TASK gives tetragonal Zr2Si (dizirconium silicide) [I4/mcm, tetragonal] (remark: not checked against measurements) a product of bulk resistivity and electron mean free path for current along a, with constant mean free path of 30.1 ×10⁻¹⁶ Ω m², a resistivity–mean free path product for transport along c, constant-λ approximation of 11.3 ×10⁻¹⁶ Ω m² and a product of bulk resistivity and electron mean free path, averaged over current directions, with constant mean free path of 19.4 ×10⁻¹⁶ Ω m².
r2SCAN + spin-orbit coupling gives orthorhombic TiB (titanium monoboride) [Pnma, orthorhombic] (remark: not checked against measurements) a product of bulk resistivity and electron mean free path for current along a, with constant mean free path of 18.2 ×10⁻¹⁶ Ω m², a b-axis ρ₀λ figure of merit in the constant-mean-free-path approximation of 6.00 ×10⁻¹⁶ Ω m², a resistivity–mean free path product for transport along c, constant-λ approximation of 15.6 ×10⁻¹⁶ Ω m² and a product of bulk resistivity and electron mean free path, averaged over current directions, with constant mean free path of 10.5 ×10⁻¹⁶ Ω m².
LAK gives rock-salt scandium phosphide [Fm-3m, cubic] (r2SCAN-relaxed structure) a ρ₀ × λ, isotropic constant electron mean free path of 59.8 ×10⁻¹⁶ Ω m².
LAK gives orthorhombic perovskite SrNbO3 (r2SCAN-optimized geometry with lattice parameters a < c < b) a product of bulk resistivity and electron mean free path for current along a, with constant mean free path of 14.6 ×10⁻¹⁶ Ω m², a b-axis ρ₀λ figure of merit in the constant-mean-free-path approximation of 14.9 ×10⁻¹⁶ Ω m², a resistivity–mean free path product for transport along c, constant-λ approximation of 14.9 ×10⁻¹⁶ Ω m² and a resistivity × mean free path (constant MFP, based on direction-averaged conductivity) of 14.8 ×10⁻¹⁶ Ω m².
LAK gives tetragonal YRh2Ge2 [I4/mmm, tetragonal] (r2SCAN-relaxed structure) a product of bulk resistivity and electron mean free path for current along a, with constant mean free path of 21.3 ×10⁻¹⁶ Ω m², a resistivity–mean free path product for transport along c, constant-λ approximation of 11.7 ×10⁻¹⁶ Ω m² and a resistivity × mean free path (constant MFP, based on direction-averaged conductivity) of 16.7 ×10⁻¹⁶ Ω m².
PBEsol gives tetragonal Pd5HgP [P4/mmm, tetragonal] (r2SCAN-relaxed structure) a product of bulk resistivity and electron mean free path for current along a, with constant mean free path of 14.6 ×10⁻¹⁶ Ω m², a resistivity–mean free path product for transport along c, constant-λ approximation of 12.7 ×10⁻¹⁶ Ω m² and a resistivity × mean free path (constant MFP, based on direction-averaged conductivity) of 13.9 ×10⁻¹⁶ Ω m².
r2SCAN gives half-Heusler MgAuSn (remark: not checked against measurements) a ρ₀ × λ, isotropic constant electron mean free path of 12.0 ×10⁻¹⁶ Ω m².
PBEsol predicts that hexagonal ZrPtAl [P-62c, hexagonal] (r2SCAN-relaxed structure) has a product of bulk resistivity and electron mean free path for current along a, with constant mean free path of 42.7 ×10⁻¹⁶ Ω m², a resistivity–mean free path product for transport along c, constant-λ approximation of 11.9 ×10⁻¹⁶ Ω m² and a resistivity × mean free path (constant MFP, based on direction-averaged conductivity) of 22.9 ×10⁻¹⁶ Ω m².
HSE06 predicts that AuBe [P213] (r2SCAN structure) has a ρ₀ × λ, isotropic constant electron mean free path of 13.9 ×10⁻¹⁶ Ω m².
PBEsol predicts that orthorhombic ScNiGa2 [Cmcm, orthorhombic] (r2SCAN-optimized geometry with lattice parameters a < c < b) has a product of bulk resistivity and electron mean free path for current along a, with constant mean free path of 11.4 ×10⁻¹⁶ Ω m², a b-axis ρ₀λ figure of merit in the constant-mean-free-path approximation of 18.2 ×10⁻¹⁶ Ω m², a resistivity–mean free path product for transport along c, constant-λ approximation of 20.5 ×10⁻¹⁶ Ω m² and a resistivity × mean free path (constant MFP, based on direction-averaged conductivity) of 15.6 ×10⁻¹⁶ Ω m².
r2SCAN + spin-orbit coupling gives tetragonal Sc3MgRu2 [P4/mmm, tetragonal] (remark: not checked against measurements) a product of bulk resistivity and electron mean free path for current along a, with constant mean free path of 12.9 ×10⁻¹⁶ Ω m², a resistivity–mean free path product for transport along c, constant-λ approximation of 11.6 ×10⁻¹⁶ Ω m² and a product of bulk resistivity and electron mean free path, averaged over current directions, with constant mean free path of 12.4 ×10⁻¹⁶ Ω m².
HSE06 predicts that tetragonal RbAgF3 [I4/mcm, tetragonal] (r2SCAN-relaxed structure) has a product of bulk resistivity and electron mean free path for current along a, with constant mean free path of 53.0 ×10⁻¹⁶ Ω m², a resistivity–mean free path product for transport along c, constant-λ approximation of 22.0 ×10⁻¹⁶ Ω m² and a resistivity × mean free path (constant MFP, based on direction-averaged conductivity) of 36.1 ×10⁻¹⁶ Ω m².
r2SCAN predicts that hexagonal CaCuBi [P6_3/mmc, hexagonal] (r2SCAN-relaxed structure) (remark: without dispersion, so weakly bound layers or chains may lie too far apart; its Fermi surface is small, so slight doping could change this greatly; it has a gap, or nearly one, in some functional, so may be no metal) has a product of bulk resistivity and electron mean free path for current along a, with constant mean free path of 451 ×10⁻¹⁶ Ω m², a resistivity–mean free path product for transport along c, constant-λ approximation of 1650 ×10⁻¹⁶ Ω m² and a resistivity × mean free path (constant MFP, based on direction-averaged conductivity) of 595 ×10⁻¹⁶ Ω m².
HSE06 predicts that rhombohedral CsGa7 [R-3m, rhombohedral] (r2SCAN-relaxed structure) has a product of bulk resistivity and electron mean free path for current along a, with constant mean free path of 36.9 ×10⁻¹⁶ Ω m², a resistivity–mean free path product for transport along c, constant-λ approximation of 199 ×10⁻¹⁶ Ω m² and a resistivity × mean free path (constant MFP, based on direction-averaged conductivity) of 50.7 ×10⁻¹⁶ Ω m².
r2SCAN + spin-orbit coupling predicts that tetragonal PtHg [P4/mmm, tetragonal] (r2SCAN-relaxed structure) has a product of bulk resistivity and electron mean free path for current along a, with constant mean free path of 15.8 ×10⁻¹⁶ Ω m², a resistivity–mean free path product for transport along c, constant-λ approximation of 8.81 ×10⁻¹⁶ Ω m² and a resistivity × mean free path (constant MFP, based on direction-averaged conductivity) of 12.5 ×10⁻¹⁶ Ω m².
LAK predicts that hexagonal ditantalum nitride [P-31m, trigonal] (r2SCAN-relaxed structure) has a product of bulk resistivity and electron mean free path for current along a, with constant mean free path of 25.7 ×10⁻¹⁶ Ω m², a resistivity–mean free path product for transport along c, constant-λ approximation of 10.1 ×10⁻¹⁶ Ω m² and a resistivity × mean free path (constant MFP, based on direction-averaged conductivity) of 17.0 ×10⁻¹⁶ Ω m².
LAK gives CrB-type YGe [Cmcm, orthorhombic] (DFT-r2SCAN optimised structure, c_0 < a_0 < b_0) a product of bulk resistivity and electron mean free path for current along a, with constant mean free path of 70.6 ×10⁻¹⁶ Ω m², a b-axis ρ₀λ figure of merit in the constant-mean-free-path approximation of 34.1 ×10⁻¹⁶ Ω m², a resistivity–mean free path product for transport along c, constant-λ approximation of 8.36 ×10⁻¹⁶ Ω m² and a resistivity × mean free path (constant MFP, based on direction-averaged conductivity) of 18.4 ×10⁻¹⁶ Ω m².
LAK gives RhGe4 [P3121] (r2SCAN structure) a product of bulk resistivity and electron mean free path for current along a, with constant mean free path of 54.4 ×10⁻¹⁶ Ω m², a resistivity–mean free path product for transport along c, constant-λ approximation of 21.7 ×10⁻¹⁶ Ω m² and a resistivity × mean free path (constant MFP, based on direction-averaged conductivity) of 36.2 ×10⁻¹⁶ Ω m².
LAK gives tetragonal YPd2O4 [I4_1/a, tetragonal] (r2SCAN-relaxed structure) a product of bulk resistivity and electron mean free path for current along a, with constant mean free path of 18.7 ×10⁻¹⁶ Ω m², a resistivity–mean free path product for transport along c, constant-λ approximation of 2510 ×10⁻¹⁶ Ω m² and a resistivity × mean free path (constant MFP, based on direction-averaged conductivity) of 28.0 ×10⁻¹⁶ Ω m².
PBEsol predicts that orthorhombic V2Al5Ge5 [Cmcm, orthorhombic] (r2SCAN-optimized geometry with lattice parameters a < c < b) has a product of bulk resistivity and electron mean free path for current along a, with constant mean free path of 42.2 ×10⁻¹⁶ Ω m², a b-axis ρ₀λ figure of merit in the constant-mean-free-path approximation of 26.7 ×10⁻¹⁶ Ω m², a resistivity–mean free path product for transport along c, constant-λ approximation of 22.8 ×10⁻¹⁶ Ω m² and a resistivity × mean free path (constant MFP, based on direction-averaged conductivity) of 28.6 ×10⁻¹⁶ Ω m².
r2SCAN gives monoclinic Y5S7 [C2/m, monoclinic] (r2SCAN-relaxed structure, b < c < a) a resistivity × mean free path (constant MFP, based on direction-averaged conductivity) of 64.1 ×10⁻¹⁶ Ω m².
LAK predicts that C49 HfSi2 [Cmcm] (r2SCAN structure, axes c < a < b) has a product of bulk resistivity and electron mean free path for current along a, with constant mean free path of 19.6 ×10⁻¹⁶ Ω m², a b-axis ρ₀λ figure of merit in the constant-mean-free-path approximation of 40.2 ×10⁻¹⁶ Ω m², a resistivity–mean free path product for transport along c, constant-λ approximation of 15.9 ×10⁻¹⁶ Ω m² and a resistivity × mean free path (constant MFP, based on direction-averaged conductivity) of 21.6 ×10⁻¹⁶ Ω m².
LAK gives monoclinic Pd13Ga5 [C2/m, monoclinic] (r2SCAN-relaxed structure, b < c < a) a resistivity × mean free path (constant MFP, based on direction-averaged conductivity) of 21.0 ×10⁻¹⁶ Ω m².
r2SCAN gives orthorhombic HfMoSi [Pnma, orthorhombic] (DFT-r2SCAN optimised structure, b_0 < a_0 < c_0) a product of bulk resistivity and electron mean free path for current along a, with constant mean free path of 20.0 ×10⁻¹⁶ Ω m², a b-axis ρ₀λ figure of merit in the constant-mean-free-path approximation of 24.6 ×10⁻¹⁶ Ω m², a resistivity–mean free path product for transport along c, constant-λ approximation of 21.4 ×10⁻¹⁶ Ω m² and a resistivity × mean free path (constant MFP, based on direction-averaged conductivity) of 21.9 ×10⁻¹⁶ Ω m².
LAK gives tetragonal BaRh2P2 [I4/mmm, tetragonal] (r2SCAN-relaxed structure) a product of bulk resistivity and electron mean free path for current along a, with constant mean free path of 11.9 ×10⁻¹⁶ Ω m², a resistivity–mean free path product for transport along c, constant-λ approximation of 19.5 ×10⁻¹⁶ Ω m² and a resistivity × mean free path (constant MFP, based on direction-averaged conductivity) of 13.6 ×10⁻¹⁶ Ω m².
r2SCAN + spin-orbit coupling gives FeSi-type PdAl (remark: not checked against measurements) a ρ₀ × λ, isotropic constant electron mean free path of 18.7 ×10⁻¹⁶ Ω m².
r2SCAN + spin-orbit coupling gives L12 HfIr3 (r2SCAN-relaxed structure) a ρ₀ × λ, isotropic constant electron mean free path of 8.98 ×10⁻¹⁶ Ω m².
r2SCAN + spin-orbit coupling predicts that hexagonal Lu2Ni12P7 [P-6, hexagonal] (r2SCAN-relaxed structure) has a product of bulk resistivity and electron mean free path for current along a, with constant mean free path of 60.4 ×10⁻¹⁶ Ω m², a resistivity–mean free path product for transport along c, constant-λ approximation of 13.8 ×10⁻¹⁶ Ω m² and a resistivity × mean free path (constant MFP, based on direction-averaged conductivity) of 28.5 ×10⁻¹⁶ Ω m².
PBEsol predicts that tetragonal TiAl2 [I4_1/amd, tetragonal] (r2SCAN-relaxed structure) has a product of bulk resistivity and electron mean free path for current along a, with constant mean free path of 17.2 ×10⁻¹⁶ Ω m², a resistivity–mean free path product for transport along c, constant-λ approximation of 34.5 ×10⁻¹⁶ Ω m² and a resistivity × mean free path (constant MFP, based on direction-averaged conductivity) of 20.7 ×10⁻¹⁶ Ω m².
LAK predicts that orthorhombic Ti3Rh5 [Pbam, orthorhombic] (DFT-r2SCAN optimised structure, c_0 < a_0 < b_0) has a product of bulk resistivity and electron mean free path for current along a, with constant mean free path of 23.5 ×10⁻¹⁶ Ω m², a b-axis ρ₀λ figure of merit in the constant-mean-free-path approximation of 15.6 ×10⁻¹⁶ Ω m², a resistivity–mean free path product for transport along c, constant-λ approximation of 18.5 ×10⁻¹⁶ Ω m² and a resistivity × mean free path (constant MFP, based on direction-averaged conductivity) of 18.6 ×10⁻¹⁶ Ω m².
HSE06 predicts that orthorhombic LuCoC2 [Amm2, orthorhombic] (r2SCAN-optimized geometry with lattice parameters a < b < c) has a product of bulk resistivity and electron mean free path for current along a, with constant mean free path of 21.3 ×10⁻¹⁶ Ω m², a b-axis ρ₀λ figure of merit in the constant-mean-free-path approximation of 39.0 ×10⁻¹⁶ Ω m², a resistivity–mean free path product for transport along c, constant-λ approximation of 42.5 ×10⁻¹⁶ Ω m² and a resistivity × mean free path (constant MFP, based on direction-averaged conductivity) of 31.2 ×10⁻¹⁶ Ω m².
r2SCAN + spin-orbit coupling predicts that gamma-TiAl [P4/mmm] (remark: not checked against measurements) has a product of bulk resistivity and electron mean free path for current along a, with constant mean free path of 8.44 ×10⁻¹⁶ Ω m², a resistivity–mean free path product for transport along c, constant-λ approximation of 10.7 ×10⁻¹⁶ Ω m² and a product of bulk resistivity and electron mean free path, averaged over current directions, with constant mean free path of 9.07 ×10⁻¹⁶ Ω m².